formula	symmetry	case	functional	remark	result
Cu2MgSiTe3S	Cm	N on Te's site, site 4b at 0.13 0.24 0.74, in the growth that favours it most	r2SCAN+rVV10 with HSE06 band edges	further charges may be stable	defect formation energy at the valence band maximum (q = 0) 3.20 eV; defect formation energy at the valence band maximum (q = -1) 3.41 eV
MnP-type PtGe	Pnma	interchange of one Ge atom and one Pt atom, charge: 0	r2SCAN meta-GGA	-	ΔE for site exchange of a nearby atom pair 2.38 eV
monoclinic ZrO2	P21/c	complex formed by Ca on the Zr site and Y on the Zr site	PBE0	-	pairing energy (energy cost of separating the pair) for (Ca_Zr-Y_Zr)′′′ formed from Ca_Zr′′ + Y_Zr′ -0.31 eV
MgRu2Ga2 (100) surface	P4/mbm	Ga-terminated, with Ru beneath	r2SCAN meta-GGA	-	WF 4.50 eV
YGe2	Cmmm	(110) surface, ending in Ge over Y	r2SCAN meta-GGA	-	WF 3.32 eV
Au3SnP7 (010) surface	P21/m	AuSnP-terminated, with Au beneath, from the bulk band edges	HSE06 hybrid DFT	-	conduction band minimum below the vacuum level 4.02 eV
Ga2S3	Imm2	Ga self-interstitial	HSE06 hybrid DFT	-	trap level Et − Ev (3+/1+) 1.13 eV; trap depth Ec − Et (3+/1+) 1.45 eV; trap level Et − Ev (1+/1-) 2.00 eV; trap depth Ec − Et (1+/1-) 0.58 eV; trap level Et − Ev (1-/3-) 2.49 eV; trap depth Ec − Et (1-/3-) 0.09 eV
Sr14Al8Ge3 (01-12) surface	R-3	terminated by half a plane of Sr, with Al beneath, from the bulk band edges	HSE06 hybrid DFT	-	ionisation energy 3.04 eV
corundum-type Mg4Ta2O9	-	vacancy on the O sublattice, 6f (0.29, 0, 0.25), growth limit minimizing the defect's ΔHf	r2SCAN with HSE06 band edges	further charges may be stable	defect formation energy at the valence band maximum (q = +2) -5.34 eV; defect formation energy at the valence band maximum (q = +1) -2.04 eV; defect formation energy at the valence band maximum (q = 0) 1.87 eV
SiC	-	Au migration by the interstitial mechanism, 4H, charge -1	r2SCAN meta-GGA	this method missed its lab check	activation energy for migration in the (0 0 1) plane 1.56 eV
BaPtCl6	C2/c	Cl vacancy, site 8f at 0.02 0.19 0.95	DD-RSH-CAM	-	trap level Et − Ev (1+/0) 1.76 eV; donor ionization energy (1+/0) 2.88 eV; acceptor ionization energy (0/1-) 3.59 eV; trap depth Ec − Et (0/1-) 1.05 eV
hexagonal BN	-	Na interstitial migration, singly positive	r2SCAN meta-GGA	this method missed its lab check	activation energy for migration in the (0 0 1) plane 0.36 eV